When Ni5 Pt1 Se8 in F-43m is calculated with r2SCAN meta-GGA, the field gradient Vzz (Pt) is 0.00 ×10²¹ V/m².

When Ag2 Ba1 Hf1 S4 in I222 is calculated with r2SCAN+rVV10, the elastic constant (C44) is 11.5 GPa, the elastic constant (C55) is 8.9 GPa and the elastic constant (C66) is 18.8 GPa.

When ordered Sr1.5Ca0.5N in C2/m is calculated with r2SCAN+rVV10, the bulk modulus is 29 GPa.

When P1 Pt1 Tm1 in P-6m2 is calculated with r2SCAN meta-GGA (remark: metallic, and in good metals electrons carry most of the heat), the bulk over shear modulus is 2.86, the longitudinal sound speed is 4.20 km/s, the transverse sound speed is 2.05 km/s, the mean sound speed is 2.30 km/s, the Debye temperature is 260 K and the minimum lattice thermal conductivity is 0.66 W/(m K).

When Ga4 La1 Ni2 Rh1 in R-3m is calculated with r2SCAN meta-GGA, the quadrupole coupling size (Ni) is 4.51 MHz, the highest NQR line (Ni) is 2.25 MHz, the field gradient Vzz (Rh) is -0.72 ×10²¹ V/m² and the field gradient's asymmetry (Rh) is 0.00.

When Al3 Ge1 La2 in R-3m is calculated with r2SCAN meta-GGA, the electrons per atom (filled shells, Ge 4s) is 1.3, the band centre from the Fermi level (filled shells, Ge 4s) is -8.53 eV, the electrons per atom (filled shells, Ge 4p) is 2.8 and the band centre from the Fermi level (filled shells, Ge 4p) is -3.06 eV.

We ran r2SCAN meta-GGA on C3 Nb4 S3 Ti2 in C2/c and found that its elastic constant (C11) is 341 GPa, its elastic constant (C12) is 98.2 GPa, its elastic constant (C13) is 130 GPa, its elastic constant (C22) is 335 GPa, its elastic constant (C23) is 133 GPa and its elastic constant (C33) is 356 GPa.

We ran r2SCAN + SOC on C5H6S4 in C2/c and found that its valence spin splitting is 0.00 meV, its valence spin splitting coefficient α is 0.00 eV Å, its conduction spin splitting is 0.00 meV and its conduction spin splitting coefficient α is 0.00 eV Å.

We ran r2SCAN meta-GGA on Si3 Y3 Zn2 in Cmcm and found that its nearest neighbours (Si–Si) is 2.31 Å, its nearest neighbours (Zn–Si) is 2.38 Å and its nearest neighbours (Y–Si) is 2.91 Å.

We ran r2SCAN meta-GGA on Ba6MgSi2 in Immm and found that its log moment slope with log volume is 0.37 and its hydrostatic bulk modulus is 13.9 GPa.

We ran r2SCAN meta-GGA on Ru1 Si2 Ti1 Y2 in P-4m2 and found that its field gradient Vzz (Y) is -2.27 ×10²¹ V/m², its field gradient's asymmetry (Y) is 0.56, its field gradient Vzz (Ti) is 1.43 ×10²¹ V/m², its field gradient's asymmetry (Ti) is 0.00, its quadrupole coupling size (Ti) is 8.53 MHz and its highest NQR line (Ti) is 1.83 MHz.

When AgScS2 in R3m is calculated with r2SCAN meta-GGA, the bulk modulus is 73 GPa.

We ran r2SCAN meta-GGA on Co4 Si1 in I4/m and found that its site moments (Co) is 1.68 μB and its site moments (Si) is -0.04 μB.

We ran r2SCAN+U on La3MnO6 in Cmc21 and found that its shear modulus is 44.4 GPa, its Young's modulus is 117 GPa, its Poisson ratio is 0.32, its density is 5.91 g/cm³, its hydrostatic bulk modulus is 105 GPa and its universal anisotropy index is 0.32.

We ran r2SCAN meta-GGA on Mg1 Rh1 Te1 in F-43m and found that its interband ε2 (3 eV) is 5.3 and its interband ε2 (5 eV) is 11.

We ran r2SCAN+rVV10 on Ce2 K1 Rb3 Se6 in C2/m and found that its calculated least direct gap is 0.87 eV.